Calculated properties

## ordered SrGa0.25Al0.75 in #25
DFT (r2SCAN) results
ħω_p (intraband, unscreened): 2.82 eV
smallest eigenvalue of the unscreened plasma frequency tensor: 1.92 eV
lowest plasmon energy: 10.15 eV
plasmonic figure of merit −ε′/ε″ at 633 nm: 0.11
solar absorptance α_s (opaque): 51 %
light transmittance τ_v of a 10 nm layer: 40 %

## Ni3Sb2Se2 in #12
DFT (r2SCAN) results
ħω_p (intraband, unscreened): 3.59 eV
smallest eigenvalue of the unscreened plasma frequency tensor: 2.92 eV
lowest plasmon energy: 19.05 eV
plasmonic figure of merit −ε′/ε″ at 633 nm: 0.05
solar absorptance α_s (opaque): 43 %
light transmittance τ_v of a 10 nm layer: 25 %

## intermetallic Zn3Ga3Al in #176
DFT (r2SCAN) results
ħω_p (intraband, unscreened): 9.63 eV
smallest eigenvalue of the unscreened plasma frequency tensor: 9.48 eV
lowest plasmon energy: 13.60 eV
plasmonic figure of merit −ε′/ε″ at 633 nm: 4.8
solar absorptance α_s (opaque): 5 %
light transmittance τ_v of a 10 nm layer: 10 %

## Au3Sn2Si in C2/c
DFT (r2SCAN) results
ħω_p (intraband, unscreened): 4.63 eV
smallest eigenvalue of the unscreened plasma frequency tensor: 4.08 eV
lowest plasmon energy: 11.79 eV
plasmonic figure of merit −ε′/ε″ at 633 nm: 0.39
solar absorptance α_s (opaque): 35 %
light transmittance τ_v of a 10 nm layer: 20 %

## intermetallic Nb8Zn in #139
DFT (r2SCAN) results
ħω_p (intraband, unscreened): 4.96 eV
smallest eigenvalue of the unscreened plasma frequency tensor: 3.91 eV
lowest plasmon energy: 11.67 eV
plasmonic figure of merit −ε′/ε″ at 633 nm: 0.40
solar absorptance α_s (opaque): 31 %
light transmittance τ_v of a 10 nm layer: 18 %

## intermetallic Ca3LaPt8 in #160
DFT (r2SCAN) results
ħω_p (intraband, unscreened): 4.18 eV
plasmonic figure of merit −ε′/ε″ at 633 nm: 0.18
solar absorptance α_s (opaque): 39 %
light transmittance τ_v of a 10 nm layer: 26 %
spectral width of the hyperbolic regime: 0.00 eV
average interband contribution to Im(ε) in the 800–2500 nm range: 32

## intermetallic YAuIn2 in #139
DFT (r2SCAN) results
ħω_p (intraband, unscreened): 5.00 eV
smallest eigenvalue of the unscreened plasma frequency tensor: 4.02 eV
lowest plasmon energy: 11.71 eV
plasmonic figure of merit −ε′/ε″ at 633 nm: 0.86
solar absorptance α_s (opaque): 29 %
light transmittance τ_v of a 10 nm layer: 23 %

## intermetallic MgHf3Rh4 in #166
DFT (r2SCAN) results
ħω_p (intraband, unscreened): 5.06 eV
smallest eigenvalue of the unscreened plasma frequency tensor: 4.93 eV
lowest plasmon energy: 12.67 eV
solar absorptance α_s (opaque): 47 %
light transmittance τ_v of a 10 nm layer: 43 %
spectral width of the hyperbolic regime: 0.00 eV